Computed values

Q: What does r²SCAN give for vacancy-mediated migration of scandium in NiAl (Pm-3m, #221) (replacing aluminum, with an aluminum-site vacancy as its partner) (remark: not checked against measurements; in the lowest pair an atom of Ni has filled the Al vacancy and left its own site empty)?
A: The solute–vacancy binding energy (positive = attractive) is 0.36 eV.

Task: estimate the r²SCAN result for vacancy-mediated migration of lanthanum in NiSi2 (Fm-3m, #225) (replacing silicon, with a silicon-site vacancy as its partner) (remark: not checked against measurements).
Answer: solute–vacancy binding energy (positive = attractive) 3.14 eV